DFT results

| Formula | Symmetry | System | Method | Remark | Result |
|---|---|---|---|---|---|
| 3C-SiC (F-43m) with As on 3.7% of the C sites (1.8×10²¹ cm⁻³) | - | periodic array of neutral dopants, at the undoped r2SCAN lattice, no spin-orbit coupling | HSE06 on r2SCAN geometries | not checked against measurements | doping-induced valence band edge shift (aligned at the host cores) 0.139 eV; valence-band-edge spectral weight after doping 80 %; As share of the VB edge 14 %; doping-induced conduction band edge shift (aligned at the host cores) -0.206 eV; unfolded spectral weight of the conduction band minimum 98 %; As-projected weight of the conduction-band edge 3.1 % |
| aqueous conversion of [SnF3(H2O)3]⁺ (octahedral, singlet) to [SnF3(H2O)4]⁺ (pentagonal bipyramidal, singlet) | - | water in the balanced reaction taken as liquid | PBE0-D3(BJ)/SMD//B3LYP-D4 with no outer waters | not checked against measurements | standard Gibbs free energy change at 25 °C 28.4 kJ/mol |
| reaction Mo(N(CH3)2)4(g) + 8/3 AlH3(N(CH3)3)(g) → Mo(s) + 8/3 AlH2(N(CH3)2)(g) + 8/3 N(CH3)3(g) + HN(CH3)2(g) + 1/2 H2(g) + 1/6 N2(g) + 2/3 CH4(g) | - | - | CCSD(T) with measured sublimation enthalpies | - | heat of reaction at 298 K (ΔH) -1.26 eV |
| cubic diamond (C) | - | substitutional Er dopant, N_defect = 1e20 cm^-3, charge state -1, free-carrier scattering omitted | r2SCAN + T-matrix and Boltzmann transport | this method missed its lab check on dopants that give free carriers | mean inverse phonon lifetime at 4 THz from the defect mass difference alone 19 ns⁻¹; mean inverse phonon lifetime at 6 THz from the defect mass difference alone 990 ns⁻¹; mean inverse phonon lifetime at 8 THz from the defect mass difference alone 320 ns⁻¹; mean inverse phonon lifetime at 12 THz from the defect mass difference alone 80 ns⁻¹; mean inverse phonon lifetime at 16 THz from the defect mass difference alone 55 ns⁻¹; mean inverse phonon lifetime at 24 THz from the defect mass difference alone 76 ns⁻¹ |
| free pair of neutral oxygen and copper atoms | - | collision treated classically, repulsive wall only, lowest state found, as a function of relative translational energy | scalar-relativistic ωB97M-V | not checked against measurements | diffusion cross section at 100 eV 2.13 Å²; diffusion cross section at 300 eV 1.22 Å²; diffusion cross section at 1000 eV 0.605 Å²; diffusion cross section at 3000 eV 0.271 Å² |
| Si0.5Ge0.5(100)-(2×1) with the dangling bond of every dimer atom saturated by one H | - | C atom (in C9H24HfN3; bonded to 2 H, N and C; one of 3 alike) of the adsorbed product of the step Si-H* + Hf(NEtMe)4 → Si-Hf(NEtMe)3* + HNEtMe, at a coverage of 0.82/nm² | HSE06 ΔSCF on r2SCAN+rVV10 geometries | not checked against measurements; one random arrangement of the alloy; the product may have lower forms | C 1s chemical shift referenced to the carbon atom bonded to 2 H, N and C in the free tetrakis(ethylmethylamido)hafnium molecule -0.02 eV |
| 4H-carborundum | - | nearest-neighbor B(Si)–B(Si) pair, ground-state configuration in each charge state | r2SCAN | not checked against measurements | minimum principal component of the elastic dipole tensor, charge state -1, Fermi level at the valence band maximum (positive for expansion) -18.4 eV; median eigenvalue of Pij for q = -1 and EF = Ev (positive = lattice expansion) -15.6 eV; maximum principal elastic dipole, charge -1, EF − E_VBM = 0 (positive for expansion) -9.7 eV |
| Zn and Zr co-doped wurtzite GaN (16.7% and 16.7% of cation sites, respectively) | - | relaxed lattice parameters and positions (zero stress), one Ga32Zn8Zr8N48 SQS, no configurational averaging | PBEsol | the same calculation in r2SCAN+rVV10 missed its lab check | optical dielectric constant normal to the c-axis 6.71; electronic dielectric constant along [0001] 6.91 |
| sinoite (disilicon dinitride oxide) | - | nearest-neighbor N(O)–H(i) pair, charge -1, spin 1/2, about Cs symmetry, nucleus: Si with 4 N at 1.70 to 1.82 Å, with the most spin, mean of 2 alike | HSE06 | this charge is never the stable one; the isotropic part lacks core polarization | smallest-magnitude principal value of the ²⁹Si hyperfine tensor -67.7 MHz; ²⁹Si A-tensor principal component of second-largest magnitude -68.3 MHz; ²⁹Si A-tensor eigenvalue of greatest magnitude -124 MHz |
| non-crystalline In-Ga oxide of metal composition In:Ga = 1:5 | - | O atom (neighbours Ga at 1.86 Å (which has 4 O), Ga at 1.93 Å (4 O), Ga at 1.94 Å (4 O); 2.1 Å from the defect) at an O vacancy (charge +2; the missing O was bonded to 3 Ga; nearest metals Ga at 2.0 Å, Ga at 2.2 Å, Ga at 2.3 Å, Ga at 3.2 Å and Ga at 3.9 Å) | HSE06 ΔSCF on r2SCAN geometries | not checked against measurements; a learned potential made the glass; without the cell's charged background, about 0.2 eV higher per unit of positive charge | O 1s XPS binding energy shift vs. the mean over O atoms in the defect-free film 0.94 eV |
| amorphous indium gallium zinc oxide with an atomic ratio of In:Ga:Zn = 5:1:3 | - | O atom (bonded to 2 In and 2 Zn; 3.45 Å from the defect) at interstitial H (charge -1; as H on metal; nearest metals Zn at 1.7 Å, In at 1.8 Å, Zn at 2.6 Å, Zn at 3.1 Å and Ga at 3.2 Å) | r2SCAN | not checked against measurements; a learned potential made the glass; usually not the lowest form at this charge; without the cell's charged background, about 0.2 eV higher per unit of positive charge; with the core hole its sign may differ | O 1s BE shift (initial state only) vs. mean O BE of the defect-free film 0.19 eV; O 1s binding energy shift in the initial-state approximation, relative to the same atom without the defect 0.12 eV |
| hydroxylated monoclinic HfO2(-111) with 2.3 terminal and 2.3 bridging OH/nm² | - | reaction (O)2Hf(NEtMe)2* + H2O → (O)2Hf(NEtMe)(OH)* + HNEtMe (co-reactant's ligand exchange; following O-H* + Hf(NEtMe)4 → O-Hf(NEtMe)3* + HNEtMe and then O-H* + O-Hf(NEtMe)3* → (O)2Hf(NEtMe)2* + HNEtMe; the grafted Hf is bonded to three O of the surface), in-plane supercell area 1.31 nm² | ωB97M-V//r2SCAN+rVV10 | not checked against measurements | adsorption energy of the reactant before it reacts (negative values mean binding) -1.32 eV; energy change on going from the separated reactants to the separated products 0.23 eV; reaction energy ΔE, separated reactants → separated products, at the most favorable site found -0.62 eV; energy of reaction from isolated reactants to adsorbed products, before any product desorbs -1.24 eV; desorption energy of the volatile product 1.46 eV |
| bare (111)-oriented copper surface | - | C atom (bonded to 3 H and Al, and to Cu of the surface) of intact adsorbed AlMe3, at a coverage of 1.14/nm² | RPBE ΔSCF on r2SCAN+rVV10 geometries | not checked against measurements | C 1s binding energy shift relative to C bonded to 3 H and Al in gas-phase trimethylaluminum, with the work function of the adsorbate-free surface added -1.33 eV |
| Al | Fm-3m | under a constant hydrostatic pressure of 8 GPa, in shear on (111) along [11-2], other stresses relaxed, stress and strain counted from the hydrostatic state | r2SCAN | - | lowest phonon frequency on a small supercell's q-grid at shear strain γ = 10.5% (zone-center acoustic modes omitted, negative for an unstable mode) 3.10 THz; lowest phonon frequency on a small supercell's q-grid at shear strain γ = 14% (zone-center acoustic modes omitted, negative for an unstable mode) 1.71 THz |
| MoO2(NH3)Br* rearrangement to MoO2(HBr)(NH2)* over Mo/N-terminated β-Mo2N(001) | - | - | rev-vdW-DF2 | this method puts whole depositions too far uphill | reaction energy E_rxn, non-interacting separate adsorbates 1.39 eV |
| sphalerite-structure Ga0.75Sc0.25N:Al (8.33 at.% of cations) | - | relaxed lattice parameters and positions (zero stress), one Ga32Sc12Al4N48 SQS, no configurational averaging | PBEsol | - | a-axis lattice constant 4.575 angstrom |
| gas-phase dissociative electron attachment e⁻ + SiH3(OtBu) → SiH3 + OtBu⁻ | - | - | B2GP-PLYP-D3(BJ)//ωB97X-D3(BJ) | not checked against measurements | thermochemical threshold Eth(0 K) 2.94 eV |
| low-density non-crystalline InGaZnO4 (mass density 5.24 g/cm³) | - | Zn atom (bonded to 4 O; 3.73 Å from the defect) at interstitial H (charge -1; as a hydroxyl; nearest metals Ga at 2.4 Å, Zn at 2.8 Å, In at 2.9 Å, Ga at 3.0 Å and Ga at 3.2 Å) | r2SCAN | not checked against measurements; a learned potential made the glass; it may ionize in a larger cell; metals trap two of the electrons, and in HSE06 such forms are almost never as stable as charge +1; includes a lasting rearrangement of the glass; without the cell's charged background, about 0.2 eV higher per unit of positive charge; with the core hole its sign may differ | Zn 1s BE shift (initial state only) vs. mean Zn BE of the defect-free film -0.49 eV; Zn 1s binding energy shift in the initial-state approximation, relative to the same atom without the defect -0.04 eV |
| bare Ir(111) | - | Co atom (in C5H5Co; bonded to 5 C, and to 3 Ir of the surface) of reacted CoCp(CO)2 (split into C5H5Co (on Ir) and 2 × CO (on Ir)), coverage 0.98 per nm² | r2SCAN+rVV10 | other products may be lower | internuclear distance of the cobalt-carbon bond 2.05 angstrom; shortest adsorbate–surface Co–Ir distance 2.40 angstrom; largest Co(adsorbate)–Ir(surface) bond distance 2.45 angstrom; height z (z = 0 at the top heavy atom of the adsorbate-free surface) 1.9 angstrom |
| single-silanol-terminated (101) surface of α-cristobalite SiO2 with a hydroxyl density of 4.9 nm⁻² | - | etch step (*NH)2(*O)SiF + H2O(g) → (*NH)2SiF(OH) + *OH (H2O breaking the Si-O back bond; NH in place of two of the site's O neighbours), A_cell = 1.63 nm² | r2SCAN+rVV10 | charges from the smooth valence density | total Bader charge of the gas-derived atoms at the transition state -0.07 e; sum of the Bader charges of the atoms from the gas phase (products adsorbed) -0.12 e |
| gas-phase oxidative addition Pt(CH3)2(cod) + CH3OH → PtH(CH3O)(CH3)2(cod) | - | cod: 1,5-cyclooctadiene | ωB97M-V//ωB97X-D3(BJ) | this method missed its lab check on activation energies; part of the path wasn't followed, so the barrier may be higher | singlet TS enthalpy relative to isolated reactants (T = 298 K) 189.8 kJ/mol |
| non-crystalline Ga-Zn oxide of metal composition Ga:Zn = 5:1 | - | Zn atom (bonded to 4 O at 1.89 to 2.24 Å), sample 1, generated by quenching, no defect introduced | HSE06 on r2SCAN geometries | such values missed their lab check; a learned potential made the glass | nuclear quadrupole coupling constant C_Q of ⁶⁷Zn 36.6 MHz |
| SiI2 adsorbed on Ru/Si-terminated CsCl-type RuSi(110) | - | - | r2SCAN+rVV10//rev-vdW-DF2 | the same calculation in rev-vdW-DF2 missed its lab check; some starts fell apart, so it may be short-lived | adsorption energy, with more negative values meaning stronger binding -2.92 eV; formation energy E_f with respect to gaseous HI, SiH4 and H2 -2.74 eV |
| bare Ru(0001) | - | I atom (bonded to H, and to Ru of the surface) of intact adsorbed HI, coverage 0.99 per nm² | PBEsol ΔSCF on r2SCAN+rVV10 geometries | its lab check passed, but had no case like this; at best metastable, as a reacted form is lower | I 3d5/2 BE (vs. EF, one-point calibration to experiment) 620.63 eV |
| anatase TiO2 co-doped with 2 Y and 1 Mo on Ti sites per 8 formula units | - | most stable configuration found, fully relaxed cell, P1 symmetry | r2SCAN+rVV10 | not checked against measurements; the anatase cell is partly reconstructed | length of the shortest cell axis 3.720 angstrom; intermediate lattice parameter 3.829 angstrom; largest of the lattice constants a, b and c 10.612 angstrom; cell volume divided by the number of formula units 37.12 Å3; maximum deviation of the atoms from their ideal crystallographic positions 1.26 angstrom |
| Ge dangling bond (backed by two Ge and one O) with B in place of the Ge near the interface of Al2O3 on Ge(001) | - | at a depth of 0.8 Å in Ge, measured from interface 1 between its upper (001) face and Al2O3 | HISS | one site in one model; shallow levels aren't counted; the defect moves or rebonds away from this site | stable charge state at the Ge VBM 0.00 e; q(EF = EC), Ge -2 e |
| gas-phase dissociative ionization e⁻ + GeMe3(vinyl) → GeMe3⁺ + C2H3 + 2 e⁻ | - | - | CCSD(T)//ωB97X-D3(BJ) | not checked against measurements | thermochemical threshold Eth(0 K) 10.17 eV |
| HfCp2Cl2 adsorbed on hydroxylated monoclinic ZrO2(-111), with 4.5 bridging OH per nm² | - | undissociated, 0.75 molecules/nm² | r2SCAN+rVV10 | not checked against measurements; partly dissociated, with a bond stretched by over 18%; at best metastable, as a reacted form is lower in r2SCAN+rVV10; a bond of the surface opens | Ead (negative values indicate attraction to the surface) -1.54 eV |
| wurtzite gallium mononitride | P6_3mc, no. 186 | nearest-neighbor Al(Ga)–H(i) pair, charge +1, atom: Ga with 4 N at 1.88 to 2.43 Å and 1 H at 1.92 Å, 1.9 Å from the defect | r2SCAN ΔSCF | such values missed their lab check, which had only other elements | Ga 2p core-electron binding energy shift (ΔCEBE) relative to the pristine lattice 1.18 eV; initial-state Ga 2p binding-energy shift with respect to the pristine crystal 1.30 eV; final-state term of the Ga 2p CLS (referenced to the defect-free bulk) -0.12 eV |
| otherwise clean Si(001)-(2×1) surface | - | reaction GeH2* → GeH* + H* (decomposition of an adsorbed fragment; the group's H moves to a surface Si atom that is bonded to its site) bridging neighbouring atoms of two dimers in one row (Si and Si), in-plane supercell area 2.36 nm² | RPBE//r2SCAN+rVV10 | not checked against measurements | best-site reaction energy to the product, among the sites sampled -0.81 eV |
| non-crystalline In-Ga oxide of metal composition In:Ga = 1:1 | - | O atom (bonded to 1 In and 2 Ga; 3.40 Å from the defect) at an O vacancy (charge +2; the missing O was bonded to 2 In and 1 Ga; nearest metals In at 2.2 Å, In at 2.4 Å, Ga at 2.8 Å, Ga at 3.1 Å and Ga at 3.4 Å) | LAK on r2SCAN geometries | such values missed their lab check; a learned potential made the glass; includes a lasting rearrangement of the glass | ¹⁷O quadrupolar coupling constant C_Q 3.58 MHz |
| Rh2Si | Pnma | (012) surface, outer planes as cut: Si/Rh/Rh/Rh2 at depths of 0.0/0.2/0.3/0.9 Å, axes: 5.5 × 3.9 × 7.4 Å | RPBE//rev-vdW-DF2 | not checked against measurements | work function φ 4.61 eV |